First-principles data

Sc2PtRh7In6 (Pm)
functional: PET-OMat-S (machine-learned potential)
B0: 144 GPa

Sc₂In₂GaN₅ (R3m)
functional: PET-OMat-S+D3(BJ) (machine-learned potential)
B0: 191 GPa

Sr2Ag (C2/m)
functional: DFT (r2SCAN)
B0: 19 GPa

BaSr₂LaIn₄ (I4/mmm)
functional: SevenNet-0 (machine-learned potential)
B0: 29 GPa

Pd₄Si (P4/nbm)
functional: PET-OMAD-S (machine-learned potential)
B0: 182 GPa
experimental value: Pd4Si (amorphous): bulk modulus = 182 GPa (298 K, derived from measured elastic constants)

MgHgTe2 (P3m1)
functional: DFT-PBEsol
B0: 39 GPa

YRu2BP (Cmcm)
functional: DFT-PBEsol
B0: 200 GPa

TaSiP (P4/nmm)
functional: DFT-PBEsol
B0: 190 GPa

Nb₄VRu (P4/mmm)
functional: DFT-PBEsol
B0: 209 GPa

ScHf₄Zn₅ (P4/mmm)
functional: PET-OMat-S (machine-learned potential)
B0: 105 GPa

K₂MgSnTe₄ (I4̄2m)
functional: SOGGA
B0: 20 GPa

YZr2Zn (P4mm)
functional: PET-OMat-S (machine-learned potential)
B0: 67 GPa

BaMgAg₂V₂O₈ (P3̄)
functional: SevenNet-0+D3(BJ) (machine-learned potential)
B0: 82 GPa

YbPd₅ (P6/mmm)
functional: SevenNet-0 (machine-learned potential)
B0: 123 GPa

Ti₅VRh₆ (Immm)
functional: DFT-PBEsol
B0: 217 GPa

MnNi₂Ga₃ (P4/mmm)
functional: DFT-PBEsol
B0: 167 GPa

Cd₃Zn₂Se₂Te₃ (Imm2)
functional: PET-OMat-S (machine-learned potential)
B0: 41 GPa

Na₂MgZrSe₄ (P2/m)
functional: DFT-PBEsol
B0: 44 GPa

Rh3CoGa4 (P4/mmm)
functional: PET-OMat-S (machine-learned potential)
B0: 172 GPa

Sr₄Ca₄Mg₃Ag (P1)
functional: PET-OMat-S (machine-learned potential)
B0: 18 GPa

Y₅ScAsS₅ (P1)
functional: DFT (r2SCAN)
B0: 95 GPa

GeSi₃C₃Sn (P3m1)
functional: PET-OMAD-S (machine-learned potential)
B0: 138 GPa

RuCo₂AlC (P4/mmm)
functional: DFT (r2SCAN)
remark: doubtful
B0: 230 GPa

NiCu₂Al₂ (Cm)
functional: MACE-MPA-0 (machine-learned potential)
B0: 132 GPa